DFT results

Fe4Co3Ni (space group I4/mmm) was studied in r²SCAN (remark: doubtful: it includes the strain energy of another functional's geometry), where its ΔEf equals -0.14 eV atom⁻¹. Co5PdGe3 (space group Amm2, No. 38) was studied in DFT-LDA (remark: doubtful: it includes the strain energy of another functional's geometry), where its ΔEf equals -0.11 eV atom⁻¹. Within mBEEF, Ti3S5Se (space group R3, No. 146) (remark: doubtful: it includes the strain energy of another functional's geometry) is found to have a ΔEf of -1.36 eV atom⁻¹. La4PdAuSn8 (space group Cm, No. 8) was studied in GGA-PBEsol, where its ΔEf equals -0.75 eV atom⁻¹. Within DFT-LDA, Mn2GeBr6 (space group P-31c) (remark: doubtful: it includes the strain energy of another functional's geometry) is found to have a ΔEf of -0.81 eV atom⁻¹. Within PET-OMat-S (machine-learned potential), Nb4Mo3Ir2 (space group P-3m1, No. 164) is found to have a ΔEf of -0.19 eV atom⁻¹. Nb3Pd4Si4 (space group Immm, No. 71) was studied in MACE-MPA-0 (machine-learned potential), where its ΔEf equals -0.59 eV atom⁻¹. Sc2Ni6B (space group Fm-3m, No. 225) was studied in DFT-LDA (remark: doubtful: it includes the strain energy of another functional's geometry), where its ΔEf equals -0.55 eV atom⁻¹. PbGe2SSe2 (space group Imm2, No. 44) was studied in HSE (remark: doubtful: it includes the strain energy of another functional's geometry), where its ΔEf equals -0.26 eV atom⁻¹. Cu6Pb (space group R-3m) was studied in SCAN (remark: doubtful: it includes the strain energy of another functional's geometry), where its ΔEf equals 0.17 eV atom⁻¹. Within GGA-PBEsol, Pt2CuGa (space group P4/mmm) is found to have a ΔEf of -0.49 eV atom⁻¹. Within DFT-LDA, CaBi2Ta2O9 (space group I4/mmm) (remark: doubtful: it includes the strain energy of another functional's geometry) is found to have a ΔEf of -2.77 eV atom⁻¹. Within GGA-PBEsol, NaRuFeP2 (space group F222, No. 22) (F222 ordering) (remark: doubtful: it relaxed to a cell whose proportions differ from the given one's by over 8%) is found to have a ΔEf of -0.58 eV atom⁻¹. CuZrP2 (space group P4/nmm, No. 129) was studied in SCAN (remark: doubtful: it includes the strain energy of another functional's geometry), where its ΔEf equals -0.85 eV atom⁻¹. Ge4SiC3 (space group P-6m2, No. 187) was studied in r²SCAN (remark: doubtful: it includes the strain energy of another functional's geometry), where its ΔEf equals 1.25 eV atom⁻¹. Within r²SCAN, Li2Ba2AsBi (space group P-6m2, No. 187) is found to have a ΔEf of -1.10 eV atom⁻¹. ScIn3S6 (space group R32, No. 155) (ordered R32 structure with 50% unlike-atom pairs) was studied in PET-MAD-S 1.6 (machine-learned potential), where its ΔEf equals -1.11 eV atom⁻¹. scheelite-type gadolinium orthoarsenate was studied in r²SCAN, where its ΔEf equals -2.57 eV atom⁻¹. Within SevenNet-0 (machine-learned potential), Ta7Ni (space group Pm-3, No. 200) is found to have a ΔEf of -0.03 eV atom⁻¹. Within r²SCAN, TiCrMo2C2N2 (space group P-3m1, No. 164) is found to have a ΔEf of -0.42 eV atom⁻¹. Within r²SCAN, Cu2HgSiSe2Te2 (space group Aem2) is found to have a ΔEf of -0.21 eV atom⁻¹. Within PET-MAD-S 1.6 (machine-learned potential), In4N3P (space group Cm, No. 8) is found to have a ΔEf of -0.07 eV atom⁻¹. Within GAM, M'-type lutetium tantalate (remark: doubtful: it relaxed to a cell whose proportions differ from the given one's by over 8%) is found to have a ΔEf of -2.81 eV atom⁻¹. Cu2AuIn4 (space group C2/m, No. 12) was studied in GGA-PBEsol, where its ΔEf equals -0.07 eV atom⁻¹.